Calculated properties

Formula  System  Method  ¹⁴N Fermi contact hyperfine constant [MHz]  Axial part b of the ¹⁴N hyperfine interaction (A∥ = a_iso + 2b) [MHz]  Quadrupolar coupling constant CQ for nitrogen-14 [MHz]  net spin within the atom's Voronoi cell [electrons]
AlN  N vacancy complexed with a Hf-on-Al substitution, charge 0, spin 1, about Cs symmetry, nucleus: N with 4 Al at 1.87 to 1.92 Å, 3.63 Å from the atom with the most spin, mean of 2 alike  DD-PBE0 on HSE06 geometries  9.23  1.23  -0.14  0.053
cubic BN  Ni-on-B substitution, charge -1, spin 1, about Cs symmetry, nucleus: N with 3 B at 1.49 to 1.51 Å and 1 Ni at 1.81 Å, 1.81 Å from the atom with the most spin  DD-PBE0 on HSE06 geometries  4.35  2.91  -1.79  0.091